Q: What does r²SCAN give for SmZrSn [P4/nmm, #129] (remark: 4f moments left out)?
A: The magnetic moment per atom is 0.11 Bohr magnetons per atom.